When orthorhombic ScAgHfS4 (Imma) (-3% strain along [010], no Poisson relaxation) is calculated with PET-OMAD-S (machine-learned potential), the E_strained − E_unstrained is 6.514 meV/atom and the σ (uniaxial, tension positive) is -3.369 GPa.